Calculated properties

LAK on r2SCAN geometries run on InAs (F-43m) with N on 1.56% of the As sites (2.8×10²⁰ cm⁻³), periodic array of neutral dopants, at the undoped r2SCAN+rVV10 lattice, no spin-orbit coupling (remark: not checked against measurements) finished: energy of the lowest split conduction-band-edge level in the doped crystal relative to the undoped edge = -0.223 eV, spectral weight of the lowest sublevel of the split CBM = 81 %, energy shift on doping of the second-lowest component of the split conduction band minimum = 0.642 eV, unfolding weight of the second CBM sublevel in order of increasing energy = 16 %